hybrid DFT (HSE06) predicts that orthorhombic Cu2S (space group Pbcn) has a net magnetization of 0.00 μB per atom.